Formula; Space group; Functional; Difference between the direct and fundamental band gaps (HSE06+SOC) [eV]; Spin–orbit lowering of the HSE06 gap E_g [eV]
GaB3As4; I-42m; HSE06 with spin-orbit coupling; 0.15; 0.09
Al4BiSb3; #121; HSE06 with spin-orbit coupling; 0.11; 0.33
NaBiS2; #15; HSE06 with spin-orbit coupling; 0.00; 0.74
CuIn5Se4S4; F-43m; HSE06 with spin-orbit coupling; 0.11; 0.01